amorphous InGaZnO4 (cooled at 270 K/ps), Zn atom (bonded to 4 O; 3.89 Å from the defect) at an O vacancy holding two H (charge 0; as two H on metals; the missing O was bonded to 1 In, 1 Ga and 2 Zn; nearest metals Ga at 1.8 Å, Zn at 2.0 Å, In at 2.2 Å, Zn at 2.3 Å and In at 3.6 Å) by r2SCAN (remark: such values missed their lab check; a learned potential made the glass) → ⁶⁷Zn quadrupole coupling constant (C_Q) 24.5 MHz, quadrupolar asymmetry parameter ηQ 0.24